DFT results

1. free-standing HfO2 slab (parent phase: monoclinic P21/c, orientation: (100), cation layers: 6), surface peroxide formed by adding 1 O to each face of the 27 Å² cell: r²SCAN+rVV10 (remark: not checked against measurements) mean QTAIM charge of the cations in cation plane 1 from the surface with the higher vacuum level 2.57 e, mean QTAIM charge of the cations in cation plane 2 from the surface with the higher vacuum level 2.64 e, mean QTAIM charge of the cations in cation plane 3 from the surface with the higher vacuum level 2.65 e, mean QTAIM charge of the cations in cation plane 4 from the surface with the higher vacuum level 2.65 e, mean QTAIM charge of the cations in cation plane 5 from the surface with the higher vacuum level 2.64 e, mean QTAIM charge of the cations in cation plane 6 from the surface with the higher vacuum level 2.58 e
2. the gas-phase dissociative ionization e⁻ + SiH2(NHtBu) → SiH(NHtBu) + H⁺ + 2 e⁻: r²SCAN-D4//ωB97X-D3(BJ) (remark: not checked against measurements) reaction threshold energy from thermochemistry at 0 K 15.95 eV
3. (101)-oriented α-cristobalite SiO2 with a single-silanol surface concentration of 4.9 × 10¹⁴ cm⁻², N atom (in C16H42N4Zr; bonded to H, 2 C and Zr; donating an H bond to O) of reacted Zr(NEt2)4 (turned into C16H42N4Zr (with H2 from the slab, on O)), at a coverage of 0.61/nm²: r²SCAN ΔSCF on r²SCAN+rVV10 geometries (remark: not checked against measurements; other products may be lower) core-level N 1s binding-energy shift (relative to N bonded to 2 C and Zr in gaseous Zr(NEt2)4) 2.53 eV, initial-state part of the N 1s shift (relative to N bonded to 2 C and Zr in gaseous Zr(NEt2)4) 2.73 eV, final-state (screening) part of the N 1s shift (relative to N bonded to 2 C and Zr in gaseous Zr(NEt2)4) -0.20 eV
4. amorphous Si46N32C26H28 (SiCN:H, [H] = 21 at.%), one H2O molecule, at the bottleneck of one cell, ring of 9 Si, 4 C and 5 N atoms, centered 1.42 Å from the nearest atom of the unperturbed glass, shortest contact H–H 1.71 Å: transition-state theory on r²SCAN+rVV10 (remark: not checked against measurements; the glass is a bond-switching model; may hold only below about 10^1 Pa; for the intact gas, which may also react with the glass; uncertain by an order of magnitude or more; a real film may be far more permeable) log10(P in mol/m/s/Pa) for the given cell, dilute-gas regime, 25 °C -38.6
5. Nb3Al2N [P4_132], at the r2SCAN equilibrium geometry: PBEsol + Boltzmann transport with a constant relaxation time (remark: the same calculation in r2SCAN missed its lab check on Hall coefficients for a constant mean free path) ordinary RH at 295 K (low-field limit, negative if electron-like) -3.01 ×10⁻¹⁰ m³/C
6. MgO, Tc_Mg, global-minimum configuration found for each charge state: HSE06 hybrid DFT (remark: the supercell may bias an open shell's anisotropy; not checked against measurements) defect level E(+2/+1) − Ev, hydrostatic strain with ΔV/V₀ = -1.5% 2.899 eV, defect level E(+2/+1) − Ev, hydrostatic strain with ΔV/V₀ = +1.5% 2.970 eV, ε(+2/+1) − E_VBM at -2% (001) biaxial strain, lowest-energy orientation 2.816 eV, ε(+2/+1) − E_VBM at +2% (001) biaxial strain, lowest-energy orientation 2.953 eV, Fermi level above EV at which the stable charge state changes between +2 and +1, for the lowest-energy defect orientation at -1% strain under uniaxial stress along [110] 2.883 eV, Fermi level above EV at which the stable charge state changes between +2 and +1, for the lowest-energy defect orientation at +1% strain under uniaxial stress along [110] 2.896 eV
7. amorphous-phase InGaZnO4, Zn atom (bonded to 4 O; 2.52 Å from the defect) at an O vacancy (charge +2; the missing O was bonded to 2 In, 1 Ga and 1 Zn; nearest metals In at 2.3 Å, In at 2.3 Å, Zn at 2.5 Å, Ga at 2.9 Å and Ga at 3.2 Å): r2SCAN meta-GGA (remark: not checked against measurements; a learned potential made the glass; without the cell's charged background, about 0.2 eV higher per unit of positive charge; with the core hole its sign may differ) initial-state ΔBE(Zn 1s) vs. the Zn mean in the defect-free film -0.06 eV, initial-state Zn 1s core-level shift (CLS) from the same atom's binding energy in the pristine structure 0.29 eV
8. β-Ga2O3, Mn_Ga, charge 0, spin 2, on the Ga site with 6 O at a mean 2.00 Å, about C1 symmetry, nucleus: Ga with 4 O at 1.81 to 1.87 Å, 3.35 Å from the atom with the most spin: DD-PBE0 on HSE06 geometries nuclear quadrupole coupling constant (NQCC) of gallium-69 -17.2 MHz, atomic spin population (Voronoi partitioning) 0.004 electrons
9. gas-phase reaction Si3H8 + NH3 → SiH(SiH3)2(NH2) + H2: CCSD(T)//PBE0-D3(BJ) enthalpy change of the reaction at 298 K -21.8 kJ/mol
10. GaN, Zr_Ga, global-minimum configuration found for each charge state: r2SCAN meta-GGA (remark: not checked against measurements) relaxation volume of the defect with charge +1, electron chemical potential at the VBM 8.1 Å³, ΔV_rel (q = +1, EF = EC) 13.8 Å³, strain derivative of the defect formation energy, dE_f/dε, for biaxial tension in the (001) plane, q = +1, EF at the VBM -217 meV/%, dE_f/dε (uniaxial stress ∥ [100], tensile ε > 0, q = +1, EF = E_VBM) -73 meV/%
11. Nb [Im-3m], γ-line for a rigid shift of 1/2[1-11] on the (110) plane, εzz = −3% (z ∥ plane normal), enthalpy at the corresponding fixed σzz: r2SCAN meta-GGA modulus of the Burgers vector for this slip 2.861 Å
12. atomic Si on W(110): rev-vdW-DF2 shortest interfacial Si–W bond, adsorbate Si to surface W 2.45 Å